[HSE06] α-quartz silicon(IV) oxide, substitutional Al impurity at the Si site complexed with a F interstitial defect (remark: Al_Si–F_i can rearrange into a lower defect; F_i can rearrange into a lower defect): association energy (Al_{Si}′ + Fᵢ× → (Al_{Si}-Fᵢ)′, energy cost of separating the pair) = 0.45 eV, association energy (Al_{Si}′ + Fᵢ′ → (Al_{Si}-Fᵢ)′′, energy cost of separating the pair) = -1.04 eV
[HSE06] monoclinic hafnium(IV) oxide [P2₁/c], substitutional Sc impurity at the Hf site complexed with a substitutional W impurity at the Hf site (remark: the host may rearrange around Sc_Hf(+1)): association energy (Fermi level at the host's own trapped hole's level, energy cost of separating the pair) = 0.01 eV
[PBE0] ordered Hf₀.₅Zr₀.₅O₂ [Pc], substitutional Ga impurity at the Hf site complexed with a substitutional Si impurity at the Hf site, alloy in an ordered configuration (remark: the host may rearrange around Ga_Hf–Si_Hf(+2); the host may rearrange around Ga_Hf(+1)): association energy (Ga_{Hf}• + Si_{Hf}• → (Ga_{Hf}-Si_{Hf})••, energy cost of separating the pair) = 0.43 eV
[PBE0] m-zirconium(IV) oxide, substitutional Ga impurity at the Zr site complexed with a substitutional Ti impurity at the Zr site (remark: the host may rearrange around Ga_Zr–Ti_Zr(+2); the host may rearrange around Ga_Zr(+1)): association energy (Ga_{Zr}• + Ti_{Zr}• → (Ga_{Zr}-Ti_{Zr})••, energy cost of separating the pair) = 0.22 eV
[HSE06] 4H-carborundum [P6₃mc], substitutional P impurity at the Si site complexed with a substitutional P impurity at the Si site: association energy (P_{Si}• + P_{Si}• → (P_{Si}-P_{Si})••, energy cost of separating the pair) = -0.51 eV, association energy (P_{Si}• + P_{Si}• + e⁻ → (P_{Si}-P_{Si})•, energy cost of separating the pair) = -0.19 eV, association energy (P_{Si}• + P_{Si}• + 2 e⁻ → (P_{Si}-P_{Si})×, energy cost of separating the pair) = -0.09 eV
[HSE06] beta-Ga2O3 [C2/m], Hf on Ga's site next to interstitial O: association energy (Fermi level at the host's own trapped hole's level, energy cost of separating the pair) = -0.18 eV, association energy (E_F at midgap, energy cost of separating the pair) = 0.39 eV, association energy (E_F at the CBM, energy cost of separating the pair) = 2.10 eV, association energy (neutral defects, energy cost of separating the pair) = 1.96 eV
[HSE06] alpha-aluminum(III) oxide [R3̄c], substitutional F impurity at the O site complexed with an O interstitial (remark: the host may rearrange around F_O–O_i(+2)): association energy (F_{O}• + Oᵢ• → (F_{O}-Oᵢ)••, energy cost of separating the pair) = 0.12 eV